Calculated properties

According to r2SCAN, the O–vacancy complex in molybdenum (Mo) (Im-3m) (O next to 5 Mo, including the vacancy's formation, O taken from O2 gas) (remark: not checked against measurements) has a solution energy E_sol excluding zero-point energy of 0.14 eV and an E_sol (with ZPE) of 0.17 eV. According to r2SCAN+rVV10, one Ne atom in Si27C18O45H54 supercell representing low-k OSG (SiCOH) with 2 terminal methyls per 3 Si (at one cell's lowest site, centred 2.87 Å from the nearest atom of the undisturbed glass, closest contact Ne to H 2.90 Å) (remark: not checked against measurements; the glass is a bond-switching model) has a ΔE_sol (free gas → dissolved state, negative if exothermic) of -0.15 eV and a ZPE correction to E_sol of 0.01 eV.